Task: estimate the r2SCAN+U result for Cr$_{4}$O$_{7}$ [P$\bar{1}$].
Answer: theoretical density 4.96 g/cm³, E$_{compound}$ − E$_{competing}$ phases 15 meV per atom and total DOS at the Fermi energy 0.25 per eV per atom